Simulation summary

We ran r²SCAN+rVV10 shifted to the HSE06 gap on In2ZrF6 (C2/m) and found that its direct-transition absorption onset at α = 1 × 10⁴ cm⁻¹ is 3.73 eV, its calculated excess of the optical onset over the energy gap is 0.47 eV, its direct-transition absorption onset at α = 10 × 10⁴ cm⁻¹ is 3.75 eV, its α_direct at λ = 589 nm is 0.00 per μm and its ideal solar cell efficiency η (thickness L = 0.5 μm, direct absorption) is 0.4 %.

When ZnAgLi2F8 (Cmmm, #65) is calculated with DFT-r2SCAN, the position of the reflectivity dip is 480 nm and the reflectivity at the bottom of the spectral dip is 10 %.

We ran DFT-r2SCAN on Zr2Fe2Zn (Immm) and found that its Curie–Weiss temperature is 393 K.

We ran DFT-r2SCAN on Fe5As (C2/m, #12) and found that its number of 3d electrons per iron atom in filled states is 6.8, its occupied Fe 3d band centre relative to E_F is -2.72 eV, its number of 4s electrons per arsenic atom in filled states is 1.7, its occupied As 4s band centre relative to E_F is -12.34 eV, its number of 4p electrons per arsenic atom in filled states is 3.9 and its occupied As 4p band centre relative to E_F is -5.25 eV.

When V4Fe (C2/m) is calculated with DFT-r2SCAN, the volume-normalised absorption cross-section of a small spherical particle in water over 400–700 nm is 10 μm²/μm³ and the volume-normalised absorption cross-section of a small spherical particle in water over 700–1350 nm is 3.6 μm²/μm³.

We ran DFT-r2SCAN on Tl2RaS2 (R-3m) and found that its r²SCAN energy gap without spin-orbit interaction is 2.00 eV.

When Th6Mn23-type Fe23Lu6 (Fm-3m, #225) is calculated with DFT-r2SCAN, the Lu local moment is -0.30 μ_B.

We ran DFT-HSE06 on rhombohedral AlLiK2F6 (R-3m, #166) and found that its calculated band gap is 9.92 eV.

When BaFeN3 (C2/m) is calculated with DFT-HSE06, the calculated band gap is 0.00 eV.

We ran r²SCAN+rVV10 on ErTbCl6 (C2, #5) (remark: 4f levels left out) and found that its hull distance is 31 meV atom⁻¹ and its mass density is 3.78 g/cm³.

When Au4Li15 (I-43d, #220) is calculated with DFT-r2SCAN, the elastic tensor component C11 is 43.6 GPa, the elastic tensor component C12 is 22.6 GPa and the elastic tensor component C44 is 15.7 GPa.

When gamma-silver tungsten oxide (Fd-3m, #227) is calculated with DFT-r2SCAN, the ⟨V_Bader⟩(Ag) is 17.2 Å³, the ⟨V_Bader⟩(W) is 11.6 Å³ and the ⟨V_Bader⟩(O) is 14.0 Å³.

When Cu2PdZr3 (P4/mmm, #123) is calculated with DFT-r2SCAN, the electronic density of states at the Fermi level N(E_F) is 0.74 per eV per atom.

When NpFeCa2O6 (P-1, #2) is calculated with DFT-HSE06, the calculated band gap is 1.69 eV.

When C2H2ClN3 (Pca21, #29) is calculated with DFT-HSE06, the calculated band gap is 6.00 eV.

When C12H14I6N2 (P-1, #2) is calculated with r²SCAN+rVV10, the E_f is -0.08 eV atom⁻¹.

When Ba3Ni6V2O24As4 (P1, #1) is calculated with r²SCAN+U, the elastic tensor component C45 is -1.6 GPa, the elastic tensor component C46 is -0.6 GPa and the elastic tensor component C56 is -5.1 GPa.

When CuSc5Se4 (I4/m) is calculated with DFT-r2SCAN, the number of 3d electrons per copper atom in filled states is 9.6, the occupied Cu 3d band centre relative to E_F is -3.38 eV, the number of 3d electrons per scandium atom in filled states is 2.0, the occupied Sc 3d band centre relative to E_F is -2.56 eV, the number of 4p electrons per selenium atom in filled states is 4.8 and the occupied Se 4p band centre relative to E_F is -4.81 eV.

When C15H12BrNO (P21) is calculated with r²SCAN+rVV10 shifted to the HSE06 gap, the calculated excess of the optical onset over the energy gap is 0.00 eV, the direct-transition absorption onset at α = 10 × 10⁴ cm⁻¹ is 2.63 eV, the α_direct at λ = 589 nm is 0.00 per μm and the ideal solar cell efficiency η (thickness L = 0.5 μm, direct absorption) is 9.9 %.

When Mo2Cs3Br9 (P63/mmc, #194) is calculated with r²SCAN+U+rVV10, the shear modulus μ is 8.4 GPa, the Young's modulus (Y) is 21.3 GPa, the ν is 0.27, the mass density is 4.63 g/cm³, the incompressibility K is 15.4 GPa and the Ranganathan–Ostoja-Starzewski anisotropy index is 0.38.

When Bi2RhZr4 (I4/mcm, #140) is calculated with DFT-r2SCAN, the ⟨V_Bader⟩(Zr) is 17.5 Å³, the ⟨V_Bader⟩(Rh) is 22.5 Å³ and the ⟨V_Bader⟩(Bi) is 37.6 Å³.

We ran r²SCAN shifted to the HSE06 gap+SOC on BiLaSe3 (P21/m, #11) and found that its static index of refraction (electronic only) is 3.56, its electronic contribution to the dielectric constant is 12.7, its refractive index at 589 nm is 4.12, its long-wavelength birefringence is 0.274, its Δn(589 nm) is 0.337 and its direct-transition absorption onset at α = 1 × 10⁴ cm⁻¹ is 0.86 eV.

We ran GW (G0W0 from r²SCAN) on V2NiTe2O10 (P-1, #2) and found that its QP weight at the VBM is 0.70 and its renormalisation factor Z at the conduction-band minimum is 0.70.

We ran DFT-r2SCAN on TiWNi6 (P-6m2) and found that its ⟨V_Bader⟩(Ti) is 8.8 Å³, its ⟨V_Bader⟩(W) is 13.6 Å³ and its ⟨V_Bader⟩(Ni) is 11.6 Å³.